DFT results

PET-OMat-S (machine-learned potential) run on MgGe6 (No. 63) (remark: without LO-TO splitting) finished: ω_max(Γ) = 261 cm^-1